First-principles data

MgCd2HgSe4 (space group I-42m), +2.4% biaxial strain in the (001) plane
functional: hybrid DFT (HSE06)
lattice constant a: 6.242 Å
lattice constant c: 11.82 Å
density: 5.521 g/cm³
mean distance to the nearest neighbour: 2.626 Å
shortest distance from Cd to its first shell of neighbours: 2.670 Å
longest distance from Cd to its first shell of neighbours: 2.670 Å

AlAuZr (space group F-43m), +1% (001) biaxial strain
functional: HSE12
theoretical band gap: 0.9 eV